DFT results

According to r2SCAN ΔSCF on r2SCAN+rVV10 geometries, a C atom (bonded to 3 H and O; C-O 1.43 Å; one of 2 alike) of intact adsorbed Hf(OMe)4 on am-SiO2 with a surface concentration of 4.1 Si-CH3 moieties per nm² (adsorbate coverage of 0.69 per nm²) (remark: its lab check passed, but had no case like this; one small patch, and a learned potential made the glass) has a core-level C 1s binding energy (from the vacuum level of the adsorbate-free surface, calibrated to one measured line) of 291.60 eV. According to RPBE ΔSCF on r2SCAN+rVV10 geometries, a C atom (bonded to H, 2 C and Ru; one of 5 alike) of intact adsorbed RuCpEt(CO)2 on pristine Ru(0001) (adsorbate coverage of 0.99 per nm²) (remark: its lab check passed, but had no case like this; at best metastable, as a reacted form is lower) has a core-level C 1s binding energy (from the Fermi level, calibrated to one measured line) of 284.54 eV. At the PBEsol ΔSCF on r2SCAN+rVV10 geometries level, a C atom (in C4H10AlO; bonded to H, O and 2 C) of reacted AlMe2(OiPr) (split into C4H10AlO (on Mo) and CH3 (on Mo)) on pristine Mo(110) (adsorbate coverage of 0.89 per nm²) (remark: its lab check passed, but had no case like this; other products may be lower) shows a core-level C 1s binding energy (from the Fermi level, calibrated to one measured line) of 286.69 eV. At the r2SCAN ΔSCF on r2SCAN+rVV10 geometries level, a C atom (in C6H16HfN2; bonded to 3 H and C; C-C 1.53 Å) of the adsorbed product of the step O-H* + O-Hf(NEtMe)3* → (O)2Hf(NEtMe)2* + HNEtMe (earlier: Hf(NEtMe)4 binds at O-H and loses NEtMe as HNEtMe) on hydroxylated monoclinic HfO2(-111), with 2.3 terminal OH and 2.3 bridging OH per nm² (coverage 0.76 per nm²) (remark: its lab check passed, but had no case like this; the product may have lower forms) shows a core-level C 1s binding energy (from the vacuum level of the adsorbate-free surface, calibrated to one measured line) of 289.52 eV.